First-principles data

With r2SCAN on PBEsol geometries, we obtain for randomly placed Si atoms on Rh sites in elemental rhodium (Rh) [Fm-3m, no. 225] (12.0 defects per 100 lattice sites) a DOS at EF of 1.1 states/(eV atom).
Calculations on a free-standing 0.48 nm diameter [100] nanowire of AlIr [Pm-3m, no. 221] (4-atom Al2Ir2 repeat unit) with PBEsol on rescaled r2SCAN geometries yield a DOS at EF of 0.562 states/(eV atom).
Calculations on a free-standing 0.75 nm diameter [111] nanowire of Ta [Im-3m] (7 atoms per repeat) with RPBE on rescaled r2SCAN geometries (remark: functionals differ widely on its moments) yield a DOS at EF of 1.69 states/(eV atom).
With r²SCAN, we obtain for a free-standing 0.81 nm diameter [111] nanowire of RuAl [Pm-3m] (20 atoms per repeat, as Al10Ru10) (remark: magnetic here, unlike the bulk, perhaps spuriously; functionals differ widely on its moments; another spin state competes) a DOS at EF of 0.515 states/(eV atom).
Calculations on antisite disorder in gold dialuminide (AuAl2) [Fm-3m, no. 225] (long-range order parameter S = 0.74, with 1 fully ordered and 0 fully disordered) with LDA on PBEsol geometries yield a DOS at EF of 0.31 states/(eV atom) and a total energy per atom referenced to the perfect lattice of 0.143 eV per atom.
With GGA-PBEsol, we obtain for randomly placed O atoms on N sites in tantalum(III) nitride (TaN) [Fm-3m, no. 225] (12.0 defects per 100 lattice sites, i.e. 24% of the N sublattice) (remark: the perfect host distorts too; the lattice partly rebuilt itself on relaxing; a cell changed shape, which a film might not allow) a DOS at EF of 0.28 states/(eV atom).
Calculations on a free-standing 3.1 nm thick (111) film of copper (Cu) [Fm-3m, no. 225] (15-atomic-layer slab, ordered H adsorption on the top side at a coverage of 9 × 10¹⁴ atoms/cm²) with r²SCAN yield a DOS at EF per conductor atom of 0.296 states/(eV atom).
With LDA on PBEsol geometries, we obtain for randomly placed Si atoms on Ni sites in dinickel silicide (Ni2Si) [Pnma, no. 62] (3.1 defects per 100 lattice sites, i.e. 5% of the Ni sublattice) a DOS at EF of 0.44 states/(eV atom).
Calculations on a free-standing 1.05 nm thick (110) film of rhodium aluminide (RhAl) [Pm-3m, no. 221] (5-atomic-layer slab, ordered N adsorption on the top side at a coverage of 8 × 10¹⁴ atoms/cm²) with PBEsol on rescaled r2SCAN geometries (remark: functionals differ widely on its moments) yield a DOS at EF per conductor atom of 0.381 states/(eV atom).
With PBEsol on rescaled r2SCAN geometries, we obtain for a free-standing 1.24 nm diameter [100] nanowire of tantalum monoarsenide (TaAs) [I41md, no. 109] (24-atom Ta12As12 repeat unit) (remark: partly reconstructed from the ideal cut; its moments gain little, and may vanish with more k-points) a DOS at EF of 0.723 states/(eV atom).
With PBEsol on rescaled r2SCAN geometries, we obtain for a free-standing 1.31 nm diameter [100] nanowire of metallic silver (Ag) [Fm-3m, no. 225] (32-atom repeat unit) a DOS at EF of 0.340 states/(eV atom).
Calculations on a free-standing 2.35 nm diameter [100] nanowire of aluminium (Al) [Fm-3m, no. 225] (109-atom repeat unit) with PBEsol on rescaled r2SCAN geometries yield a DOS at EF of 0.458 states/(eV atom).